| Crystal | Space group | Case | Method | Remark | Result |
|---|---|---|---|---|---|
| scheelite-type ScVO4 | - | under biaxial strain of +2% in the (110) plane, other dimensions fixed | r2SCAN+D3(BJ)-ATM | - | direction-averaged optical dielectric constant 5.460; directionally averaged long-wavelength refractive index 2.337 |
| Hg2OTe | No. 8 | - | SOGGA | - | DOS within ~0.4 eV of E_F 0.130 states/eV per atom |
| Rh3Al5 | No. 42 | - | r²SCAN | - | DOS within ~0.2 eV of E_F 0.377 states/eV per atom |
| Ta2WNb | F-43m | on the lattice of Ta2WMo | LDA | - | calculated E_g 0.00 eV |
| CrHfAs2 | No. 164 | - | HSE06 | - | DOS within ~0.4 eV of E_F 0.331 states/eV per atom; highest spin moment of any atom 3.393 Bohr magnetons |
| Cs4Pt2S2TeSe | No. 8 | - | r²SCAN | - | static k value 9.4 |
| Ba2PtO4 | No. 65 | - | PBEsol | - | volume per atom 19.1 Å^3/atom |
| Mg2Cd3S4Se | No. 44 | biaxial ε_∥ = +1.5%, (001) plane | BLYP | - | volume per atom 27.3 Å^3/atom |
| Cu3V2O8 | No. 2 | - | PBEsol | doubtful: it relaxed to a cell whose proportions differ from the given one's by over 8% | formation energy per atom -1.52 eV/atom |
| Be2Zn2SeS3 | C2 | - | BEEF-vdW | - | volume per atom 18.0 Å^3/atom |
| ZrNb3C4 | No. 47 | - | HSEsol | - | volume per atom 11.3 Å^3/atom |
| L12 FePt3 | - | - | HSE06 | not the ground state; without LO-TO splitting | highest-frequency Γ mode without LO–TO splitting 190 cm^-1 |